Computed values

[Ga(C₂H₃N₃)(H₂O)₅]³⁺(aq), octahedral, singlet, ligand bound by 1 ring N, protonated at ring N; ligand, in any protonation state: 1,2,4-triazole / ωB97M-V/SMD//B3LYP-D4 with no outer waters / HOMO energy level (E_HOMO) -11.019 eV / LUMO eigenvalue (state may have diffuse character) 0.148 eV / solvation energy ΔE_solv in implicit solvent -1878.1 kJ/mol / total dipole moment (COM origin) 14.79 D
near-interface N dangling bond back-bonded to two Si for Si₃N₄ on Si(001), 1.6 Å into the amorphous Si3N4 from interface 1, total charge +1, reaction: N-H + H in a bond of the channel → bare N + H2 / HSE06 hybrid DFT (remark: one path at one site in one model; the atom ends bonded to another, not bare; not checked against measurements) / reverse energy barrier 1.27 eV / energy of reaction (final minus initial state) 1.34 eV
the gas-phase reaction WCl5 + Si(OH)(NH2)3 → W(OSi(NH2)3)Cl4 + HCl, second reactant: a molecular model of a silanol on nitride; surface modeled: silicon nitride / ωB97X-D3(BJ) / d(W-Cl) for the reacting bond of reactant 1 2.30 angstrom / W–Cl Mayer bond order in the first reactant (reacting bond) 1.10 / atomic charge of W in the first reactant from Hirshfeld population analysis 0.51 e / R_H–O (reacting bond in reactant 2) 0.96 angstrom / Mayer bond index for the H-O bond that reacts in the second reactant 0.94
aqueous conversion of [Co(C2H3O2)2(H2O)4] (octahedral, quartet, ligand bound by 2 carboxyl O) to [Co(C2H3O2)2(H2O)3] (octahedral, quartet, ligand bound by 3 carboxyl O), balanced by liquid water; ligand, in any protonation state: acetate / LC-ωPBE-D3(BJ)/SMD//B3LYP-D4 with no outer waters (remark: not checked against measurements) / standard Gibbs energy difference (products − reactants) at 25 °C -10.0 kJ/mol